A Sr substitutional on Ba (SrBa) in BaZn2 (Imma, orthorhombic) (1 out of 8) was studied in r2SCAN+SOC (remark: doubtful: it includes the strain energy of another functional's geometry), where its substitution energy E_sub equals -0.05 eV.

In substituting for Ru in RuN2 (Pnnm) (1 in 8) was studied in HSE, where its substitution energy E_sub equals 1.02 eV.

A Cl substitutional on Se (ClSe) in CdHg2S2Se (Cmc21, orthorhombic) (1 out of 6) was studied in SCAN+rVV10 (remark: doubtful: it includes the strain energy of another functional's geometry), where its substitution energy E_sub equals -0.29 eV.

Within PET-OMat-S (machine-learned potential), a Sr substitutional on Ca (SrCa) in CaCuPtGe2 (I-4m2, tetragonal) (1 out of 5) is found to have a substitution energy E_sub of 0.04 eV.

A Pb substitutional on Pt (PbPt) (site 2 of 2) in Pt2Cu4Al9 (R3, rhombohedral) (1 out of 4) was studied in r2SCAN+SOC, where its substitution energy E_sub equals 5.79 eV.

Within GGA-PBEsol, a Sn substitutional on Al (SnAl) (site 2 of 7) in WAl4 (Cm, monoclinic) (1 out of 24) is found to have a substitution energy E_sub of 0.53 eV.

A Ni substitutional on Zn (NiZn) in chalcopyrite ZnSiP2 (1 out of 8) was studied in AM05 (remark: doubtful: it includes the strain energy of another functional's geometry), where its substitution energy E_sub equals 0.80 eV.

Within GGA-PBEsol, a S substitutional on O (S_O) in tetragonal rutile VO2 (1 out of 16) is found to have a substitution energy E_sub of 3.94 eV.

Within OFR2, a Zn substitutional on Pt (ZnPt) (site 2 of 3) in tetragonal Pt3Al (P4/mbm, tetragonal) (1 out of 24) (remark: doubtful: it includes the strain energy of another functional's geometry) is found to have a substitution energy E_sub of -0.40 eV.

A Pd substitutional on Pt (PdPt) in PtNi3CuAl3 (P4mm, tetragonal) (1 out of 4) was studied in GGA-PBEsol, where its substitution energy E_sub equals 0.08 eV.

Within SevenNet-0 (machine-learned potential), a Be substitutional on Mn (BeMn) in CrB-type MnB (1 out of 12) is found to have a substitution energy E_sub of 0.37 eV.

A Nb substitutional on Cu (NbCu) in Cu3Au-type PdCu3 (1 out of 24) was studied in GGA-PBEsol, where its substitution energy E_sub equals -0.19 eV.